First-principles data

Task: estimate the RPBE//rev-vdW-DF2 result for the O*-assisted transformation of Ir(acac)3* into Ir(CH₃C(O)CC(CH₃)O)(acac)2* and OH* on Ir(111) (acac: acetylacetonate) (remark: the barrier may be far too high, as the path may not begin at the reactant's lowest pose).
Answer: activation barrier with respect to the separately adsorbed reactants 1.17 eV

Task: estimate the rev-vdW-DF2 result for the reaction CH₃C(O)CHC(CH₂)O* + O* → CH₂C(O)CHC(CH₂)O* + OH* on the Ru(101̄5) surface (remark: this method missed its lab check).
Answer: activation barrier with respect to the separately adsorbed reactants 1.33 eV

Task: estimate the optB88-vdW//rev-vdW-DF2 result for the surface reaction Zn(C₂H₅)₂(ads) + MoOF₄(ads) → Zn(C₂H₅)₂F(ads) + MoOF₃(ads) on Mo(110) (remark: the same calculation in rev-vdW-DF2 missed its lab check; the barrier may be too low, as DFT didn't follow the whole path).
Answer: activation barrier with respect to the separately adsorbed reactants 0.30 eV

Q: What does rev-vdW-DF2 give for the surface reaction WO₂Cl₂(ads) + AlH₃(ads) → AlH₃Cl(ads) + WO₂Cl(ads) on W(110) (remark: this method missed its lab check; a pose with a barely broken bond is lower)?
A: The activation barrier with respect to the separately adsorbed reactants is 1.08 eV.

Q: What does RPBE//rev-vdW-DF2 give for the reaction Al(N(CH3)2)3* + ScCp2Cl* → Al(N(CH3)2)3Cl* + ScCp2* on Al/Sc-terminated Al3Sc(111)?
A: The activation barrier with respect to the separately adsorbed reactants is 1.95 eV.

Q: What does optB88-vdW//rev-vdW-DF2 give for the reaction CH₃CH₂C(O)CHCHCHCH* + O* → CH₃CHC(O)CHCHCHCH* + OH* on the Rh(111) surface (remark: the same calculation in rev-vdW-DF2 missed its lab check; the barrier may be too low, as DFT didn't follow the whole path)?
A: The activation barrier with respect to the separately adsorbed reactants is 0.86 eV.

Task: estimate the r2SCAN+rVV10//rev-vdW-DF2 result for the reaction Ti(N(CH3)2)* + H* → Ti* + HN(CH3)2* on Al-terminated Al3Ti(110) (remark: the same calculation in rev-vdW-DF2 missed its lab check; the program warned about an electronic state; may include the slab's own magnetism; a lower minimum lies just before the saddle).
Answer: activation barrier with respect to the separately adsorbed reactants 1.54 eV

Q: What does rev-vdW-DF2 give for the reaction Ru(EtCp)2* + H* → Ru(EtCp)* + EtCpH* on Ru/Si-terminated CsCl-type RuSi(110) (EtCpH: 1-ethylcyclopentadiene) (remark: this method missed its lab check; the path may rise further; only an estimate, as no saddle converged)?
A: The activation barrier with respect to the separately adsorbed reactants is 0.48 eV.

Task: estimate the optB88-vdW//rev-vdW-DF2 result for the reaction tmeda* + O* → CH3N(CH3)CH2CHN(CH3)CH3* + OH* on Ni(111) (tmeda: tetramethylethylenediamine) (remark: the same calculation in rev-vdW-DF2 missed its lab check).
Answer: activation barrier with respect to the separately adsorbed reactants 1.46 eV

Q: What does optB88-vdW//rev-vdW-DF2 give for the reaction of adsorbed NH₃ with adsorbed F to give adsorbed NH₂ and adsorbed HF on Al-terminated γ-TiAl(110) (remark: the same calculation in rev-vdW-DF2 missed its lab check; a lower minimum lies just before the saddle)?
A: The activation barrier with respect to the separately adsorbed reactants is 1.57 eV.